DFT results

Task: estimate the LAK on r²SCAN geometries result for an O atom (bonded to 2 In and 1 Ga at 1.85 to 2.19 Å) in amorphous indium gallium zinc oxide with an atomic ratio of In:Ga:Zn = 3:2:1 (undefected host, quenched structure no. 6) (remark: such values missed their lab check; a learned potential made the glass).
Answer: oxygen-17 quadrupolar coupling C_Q 4.45 MHz

Q: What does LAK on r²SCAN geometries give for an O atom (bonded to 2 In and 1 Ga; to 3 In and 1 Ga without the defect; 3.18 Å from the defect) at interstitial H (charge -1; as a hydroxyl; nearest metals In at 2.6 Å, In at 2.7 Å, In at 2.7 Å, In at 2.8 Å and In at 2.9 Å) in amorphous indium gallium zinc oxide with an atomic ratio of In:Ga:Zn = 2:3:1 (remark: such values missed their lab check; a learned potential made the glass; it may ionize in a larger cell; metals trap two of the electrons, and in HSE06 such forms are almost never as stable as charge +1; includes a lasting rearrangement of the glass; the sign means little, as η is near 1)?
A: The oxygen-17 quadrupolar coupling C_Q is 4.47 MHz.

Task: estimate the r2SCAN meta-GGA result for an O atom (bonded to 1 In and 2 Ga; 3.48 Å from the defect) at an O vacancy (charge 0; the missing O was bonded to 1 In, 1 Ga and 2 Zn; nearest metals Zn at 1.7 Å, In at 1.7 Å, Zn at 1.8 Å, Ga at 2.4 Å and Ga at 3.6 Å) in amorphous indium gallium zinc oxide with an atomic ratio of In:Ga:Zn = 1:4:1 (remark: such values missed their lab check; a learned potential made the glass).
Answer: oxygen-17 quadrupolar coupling C_Q 5.35 MHz and electric field gradient asymmetry parameter 0.30

Q: What does r2SCAN meta-GGA give for an O atom (bonded to 3 In; 2.91 Å from the defect) at two interstitial H from a split H2 (charge 0; as one H on metal and a hydroxyl; the metals nearest to either H are In at 1.7 Å, Ga at 2.5 Å, In at 2.7 Å, In at 2.8 Å and In at 3.0 Å) in amorphous oxide of In and Ga in the atomic ratio 2:1 (remark: such values missed their lab check; a learned potential made the glass)?
A: The oxygen-17 quadrupolar coupling C_Q is 5.08 MHz and the electric field gradient asymmetry parameter is 0.30.

Task: estimate the r2SCAN meta-GGA result for an O atom (bonded to 4 Ga; 2.51 Å from the defect) at an O vacancy with two H 4.2 and 7.2 Å away (charge +2; as one H on metal and a hydroxyl; the missing O was bonded to 3 Ga; the metals nearest to the vacant site are Ga at 1.9 Å, Ga at 2.2 Å, Ga at 2.3 Å, Ga at 3.0 Å and Ga at 3.0 Å) in amorphous oxide of In and Ga in the atomic ratio 1:5 (remark: such values missed their lab check; a learned potential made the glass).
Answer: oxygen-17 quadrupolar coupling C_Q -2.69 MHz and electric field gradient asymmetry parameter 0.08

Task: estimate the HSE06 on r²SCAN geometries result for an O atom (bonded to 1 In and 2 Zn; 2.91 Å from the defect) at two interstitial H from a split H2 (charge 0; as one H on metal and a hydroxyl; the metals nearest to either H are Zn at 1.6 Å, Zn at 2.4 Å, Zn at 2.5 Å, In at 2.6 Å and In at 2.7 Å) in amorphous oxide of In and Zn in the atomic ratio 1:5 (remark: such values missed their lab check; a learned potential made the glass; includes a lasting rearrangement of the glass).
Answer: oxygen-17 quadrupolar coupling C_Q 5.02 MHz

Task: estimate the r2SCAN meta-GGA result for an O atom (bonded to 1 Ga and 2 Zn; 3.14 Å from the defect) at interstitial H (charge -1; as H on metal; nearest metals Zn at 1.8 Å, In at 2.0 Å, Zn at 2.0 Å, Ga at 3.1 Å and Zn at 3.6 Å) in amorphous indium gallium zinc oxide with an atomic ratio of In:Ga:Zn = 1:3:2 (remark: such values missed their lab check; a learned potential made the glass; usually not the lowest form at this charge; includes a lasting rearrangement of the glass).
Answer: oxygen-17 quadrupolar coupling C_Q 5.12 MHz and electric field gradient asymmetry parameter 0.53

Task: estimate the LAK on r²SCAN geometries result for an O atom (bonded to 1 In, 1 Ga and 1 Zn at 1.83 to 2.10 Å) in amorphous indium gallium zinc oxide with an atomic ratio of In:Ga:Zn = 2:1:2 (undefected host, quenched structure no. 7) (remark: such values missed their lab check; a learned potential made the glass).
Answer: oxygen-17 quadrupolar coupling C_Q 5.00 MHz

Task: estimate the LAK on r²SCAN geometries result for an O atom (bonded to 1 In, 1 Ga and 1 Zn at 1.82 to 2.07 Å) (the higher in coupling of 2 such) in amorphous InGaZnO4 quenched at 3 K/ps (undefected host, quenched structure no. 6) (remark: such values missed their lab check; a learned potential made the glass).
Answer: oxygen-17 quadrupolar coupling C_Q 5.40 MHz

Q: What does LAK on r²SCAN geometries give for an O atom (bonded to 1 In and 3 Zn at 2.00 to 2.08 Å) in amorphous In-Zn oxide (In:Zn = 1:3) (defect-free, quenched sample 7) (remark: such values missed their lab check; a learned potential made the glass; the sign means little, as η is near 1)?
A: The oxygen-17 quadrupolar coupling C_Q is -1.69 MHz.

Q: What does LAK on r²SCAN geometries give for an O atom (bonded to 1 In and 2 Ga at 1.88 to 2.11 Å) in amorphous oxide of In and Ga in the atomic ratio 1:2 (undefected host, quenched structure no. 5) (remark: such values missed their lab check; a learned potential made the glass)?
A: The oxygen-17 quadrupolar coupling C_Q is 4.22 MHz.

Q: What does LAK on r²SCAN geometries give for an O atom (bonded to 2 Ga and 1 Zn; 2.50 Å from the defect) at an O vacancy (charge +2; the missing O was bonded to 3 Ga; nearest metals Ga at 2.3 Å, Ga at 2.3 Å, Ga at 2.9 Å, Ga at 3.0 Å and Zn at 3.3 Å) in amorphous oxide of Ga and Zn in the atomic ratio 5:1 (remark: such values missed their lab check; a learned potential made the glass; includes a lasting rearrangement of the glass)?
A: The oxygen-17 quadrupolar coupling C_Q is 6.50 MHz.